We ran r2SCAN+rVV10 on a near-interface oxygen vacancy in the a-Al2O3/SnO(001) stack (1.5 Å into the amorphous Al2O3 from interface 2, at a site bonded to 3 Al) (remark: one site in one model; one charge is only metastable; a lower structure may be missing; the same calculation in HSE06 missed its lab check) and found that its +2/+1 trap level above the SnO valence band edge is -0.61 eV and its +2/0 trap level above the SnO valence band edge is -0.57 eV.